SiBCN (amorphous, 8 at% H, model formula Si₂₈B₂₄N₅₄C₈H₁₀), reaction B-N + H2O → B-OH + H-N of one molecule with one B-N bond, at one 1.44 Å bond picked for a low product, with the attacked B bonded to 2 N and 1 C, and the leaving N to 1 H and 2 B at angles of 104° and 114° to the bond, in the product; r2SCAN+rVV10 (remark: the glass is a bond-switching model); internuclear distance r between the attacked boron and the leaving nitrogen: 4.28 Å; internuclear distance r between the attacked boron and the oxygen of the attacking molecule: 1.39 Å; internuclear distance r from the transferred H to the O of the attacking molecule: 4.43 Å; distance between the leaving-group nitrogen and the transferring hydrogen: 1.01 Å